Sc₂MoS (scandium molybdenum sulfide) (R-3m); LDA; calculated band gap: 0.00 eV
Fe-In compound Fe₂In₃ (P-3m1); AM05; calculated band gap: 0.00 eV
Ga₅N₂As₃ (R3m), with the lattice vectors of Ga₅N₂P₃; PBEsol; calculated band gap: 0.00 eV
Cu₃I₂ClBr₆ (C2/m), with the lattice vectors of Ag₃I₂ClBr₆; PBEsol0; calculated band gap: 1.29 eV
C26H16O2 (P21/c), at 1 GPa; SCAN0; calculated band gap: 3.25 eV
VGe2 (P6222); PBEsol; calculated band gap: 0.00 eV
InAl5P3Sb3 (P3m1), +1.6% biaxial strain in the (0001) plane, other dimensions held; r2SCAN (remark: doubtful: the gap is so narrow that the bands may be crossed or inverted); calculated band gap: 0.04 eV
HfZrB₄ (hafnium zirconium boride) (P6/mmm), (10-10) in-plane biaxial strain of -3%; HISS; calculated band gap: 0.00 eV
Al₂TeSe (P6₃mc); HSE06+D3; calculated band gap: 1.76 eV
HfZrPt12In2 (I4/mmm); r2SCAN; calculated band gap: 0.00 eV
MgCdTe₂ (magnesium cadmium telluride) (P-3m1); HSE06 (remark: doubtful); calculated band gap: 0.27 eV
Pt3NiS8 (R-3m); HSE06+D3(BJ); calculated band gap: 0.71 eV